Simulation summary

[LDA] Ta4GaAlC2 (space group P-6m2, #187): density of states within about 0.4 eV of the Fermi level = 0.341 states/eV per atom
[PBEsol] LaCu6In6 (space group C2/m, #12), Mn substitutional on Cu (site 1 of 2), substitution level 1/12: density of states within about 0.4 eV of the Fermi level = 0.347 states/eV per atom, spin polarisation near the Fermi level = -19.08 %, net spin moment of the cell = 3.564 μB, largest spin moment on one atom = 3.514 μB
[r2SCAN] B2 TiCo (space group Pm-3m, #221), Au substitutional on Ti, substitution level 1/16: density of states within about 0.4 eV of the Fermi level = 0.545 states/eV per atom, spin polarisation near the Fermi level = 62.52 %, net spin moment of the cell = 12.49 μB, largest spin moment on one atom = 1.399 μB
[r2SCAN] LaYAsSb (space group R3m, #160), neutral Sb interstitial, supercell size: 28 atoms: density of states within about 0.4 eV of the Fermi level = 0.226 states/eV per atom
[vdW-DF-cx] Ti4AlSiC2 (space group P-6m2, #187): density of states within about 0.4 eV of the Fermi level = 0.401 states/eV per atom
[MN12-L] WAlO4 (space group Cmmm), B substituting for O (next to 1 Al and 2 W), 6.25% B: density of states within about 0.4 eV of the Fermi level = 0.130 states/eV per atom
[LDA] MoPt3 (space group P4/mmm, #123): density of states within about 0.4 eV of the Fermi level = 0.830 states/eV per atom
[LAK] Ti8CN3 (space group P-4m2, #115), O substitutional on N (site 1 of 2), substitution level 1/6: density of states within about 0.4 eV of the Fermi level = 0.466 states/eV per atom